Al4PSbAs2 (I-4, no. 82), (110) plane strained biaxially by +2.4% by PBE → calculated lowest direct bandgap 0.909 eV
W2Mo2STe7 (Pm), -1% uniaxial strain along [100] by r²SCAN → calculated lowest direct bandgap 0.879 eV